With SevenNet-l3i5 (machine-learned potential), we obtain for ordered LiTa0.5Nb0.5O3 [R-3, rhombohedral] (+1.5% uniaxial strain along [1-100], other dimensions held) an energy difference ΔE with respect to the unstrained lattice of 1.871 meV per atom and a uniaxial stress σ (positive in tension) of 3.588 GPa.

Calculations on ordered Y3Sc0.5Ga0.5N4 [C2/m, monoclinic] with DFT-PBEsol (remark: doubtful: the gap is so narrow that the bands may be inverted) yield a hole effective mass mh* harmonically averaged over directions of 0.413 m0.

With DFT-PBEsol, we obtain for GeSiO4 [P63mc] a formation energy per atom of -2.18 eV per atom.

With DFT-PBEsol, we obtain for palladium silicide (Pd2Si) [P-62m, hexagonal] (at 7.5 GPa) a calculated electronic band gap of 0.00 eV. Experiment gives Pd2Si (P-62m) at ambient pressure a band gap of 0 eV (a metal, no gap).